Simulation summary

Ir at the Σ13 (510)[001] symmetric tilt grain boundary in bcc Mo, one solute atom per 0.76 nm² | r²SCAN (remark: this method missed its lab check) | segregation energy at the most stable site, relative to a substitutional site in bulk Mo (negative = favorable segregation) -1.03 eV